Simulation summary

DFT-HSE06 gives trigonal SiSn (space group P-3m1) a calculated widest gap near the Fermi level of 0.896 eV and a calculated gap between filled and empty levels of 0.896 eV. CAM-B3LYP predicts that FrCuCl3 (space group C2/c) has a calculated gap between filled and empty levels of 5.733 eV and a largest spin moment on one atom of 0.666 μB. rVV10 predicts that a sheet of Ni5SiSe2 (space group I4/mmm) (2 layers) has a work function of 4.74 eV. DFT (LDA) gives a Bi dopant on a Sn site in trigonal intermetallic Y3RhPd2Sn3 (space group P31m) (sublattice concentration 1/9) a density of states within about 0.4 eV of the Fermi level of 0.494 states/eV per atom. DFT-PBEsol gives a (110)-oriented surface of cubic chromium manganese ruthenium arsenide (CrMnRuAs) (space group F-43m) (8.3 Å thin film) (remark: doubtful) a work function of 4.50 eV. DFT-r2SCAN gives a neutral Al vacancy (site 1 of 3) in Sr2AuAg3Al4 (space group P-4m2) (30-atom cell) a density of states within about 0.4 eV of the Fermi level of 0.476 states/eV per atom. DFT-r2SCAN gives a Ti dopant on a Zr site in ordered ReO3-type ZrFeF6 (sublattice concentration 1/4) a lattice constant a of 8.035 Å, a mean distance from the doped site to its 6 nearest neighbours of 1.930 Å and a change in volume per atom of -2.698 %. DFT-HSE06 gives Se substituting for Te (site 5 of 7) in Cd5Zn2Te7 (space group R3m) (1 in 21) a calculated widest gap near the Fermi level of 1.505 eV and a calculated gap between filled and empty levels of 1.505 eV.